First-principles data

We ran r2SCAN on r2SCAN+rVV10 geometries on an O atom (bonded to H and O, and to Hf of the surface; donating an H bond to F, donating an H bond to O; one of 2 alike) of intact adsorbed H2O2 on fluorinated monoclinic HfO2(001), with 7.6 bridging F per nm² (coverage 0.95 per nm²) (remark: one of several forms of this termination; the surface is metastable, as it has a lower form) and found that its ground-state Bader charge of O is -0.65 e and its initial-state ΔBE(O 1s) range across like atoms (max − min) is 0.13 eV. When an O atom (bonded to C, and to Al of the surface) of intact adsorbed W(CO)6 on amorphous Al2O3 with 7.2 F atoms/nm² (coverage 0.90 per nm²) is calculated with r2SCAN on r2SCAN+rVV10 geometries (remark: one small patch, and a learned potential made the glass; the surface is metastable, as it has a lower form), the ground-state Bader charge of O is -1.26 e, the q_Bader(O) with the core hole (hole charge included) is -0.77 e and the Bader electrons gained by the adsorbate upon core-hole creation (overestimates the charge transfer) is 0.06.